First-principles data

Crystal & Space group & System & Theory & Remark & ΔE_sub [eV] \\
\hline
HfW₃C₄ & P-1 & Zr_{W} (site 2 of 2), substituted fraction x = 1/12 & HSE06 hybrid DFT & doubtful: it includes the strain energy of another functional's geometry & -3.23 \\